{"formula": "chalcopyrite MgGeAs2(110) covered by monoclinic TaSe3(10-2), lattice match 2", "xc": "r2SCAN+rVV10", "shortest interfacial contact distance [angstrom]": 2.47, "interfacial dipole shift [eV]": 0.397}
{"formula": "cubic Na2S(111) covered by hexagonal Zn(0001), lattice match 3", "xc": "r2SCAN+rVV10", "shortest interfacial contact distance [angstrom]": 2.65, "interfacial dipole shift [eV]": 2.23}
{"formula": "trigonal GeO2(10-10) covered by c-BN(110), lattice match 3", "xc": "r2SCAN+rVV10", "shortest interfacial contact distance [angstrom]": 1.41, "interfacial dipole shift [eV]": -1.51}
{"formula": "Fm-3m Pd(110) on Pnma GeSe(001), fit 3", "xc": "r2SCAN+rVV10", "shortest interfacial contact distance [angstrom]": 2.40, "interfacial dipole shift [eV]": 0.646}